ordered CaPdAs0.75P0.25 (Fmm2)
functional: SOGGA
remark: doubtful: it includes the strain energy of another functional's geometry
ΔH_mix relative to CaPdAs (P-6m2) and CaPdP (P-6m2): 0.886 meV/atom